defect chalcopyrite zinc selenogallate by revPBE → volume 26 Å³ per atom